RbSnS4 (P21/c): calculated and measured properties

Density
- expt.: 3.29 g/cm³ (α, monoclinic, calculated from X-ray cell)
- calculated, r2SCAN+rVV10: 3.29 g/cm³